Simulation summary

| formula | symmetry | case | theory | remark | result |
|---|---|---|---|---|---|
| Cd4S2SeTe | P3m1 | -3% uniaxial strain along [0001], other dimensions held | PBE0 | - | computed direct band gap 1.497 eV |
| Ta4AlW5 | P4/mmm | -1.2% biaxial strain in the (100) plane | r2SCAN | - | N(E) within ~0.2 eV of EF 0.662 states/eV per atom; E_strained − E_unstrained 5.585 meV/atom; average of the two in-plane principal stresses (tension taken as positive) -4.724 GPa |
| LaMnTiSn2 | I-4m2 | - | PBEsol+SOC | doubtful | N(E) within ~0.2 eV of EF 0.806 states/eV per atom; largest single-site spin moment (m_max) 3.016 Bohr magnetons; max. abs. orbital moment on a single atom 0.034 Bohr magnetons |
| PtPd3Ni4 | I4/mmm | - | LDA | - | N(E) within ~0.2 eV of EF 1.757 states/eV per atom; spin polarisation in the vicinity of the Fermi level -54.88 %; largest single-site spin moment (m_max) 0.669 Bohr magnetons |
| Pt2Si3 | P-3m1 | - | PBEsol | - | mean atomic volume 15.9 Å^3/atom |
| L10 PtMn | - | +2.25% uniaxial strain along [100] | HSE06 | - | E_strained − E_unstrained 3.564 meV/atom; uniaxial tensile stress (negative in compression) 3.236 GPa |
| Mg3Cd3S4Se2 | P3m1 | +3% biaxial strain in the (0001) plane | M08-HX | - | computed direct band gap 4.565 eV |
| CdHg2S2Se | R3m | - | r2SCAN | - | bulk modulus B 56 GPa |